DFT results

According to PBEsol, K4OI2 (I4/mmm) has an atomic volume of 34 A^3/atom.
At the HLE17 level, orthorhombic In5P2As2Sb (Imm2, orthorhombic) shows a calculated band gap of 0.0 eV.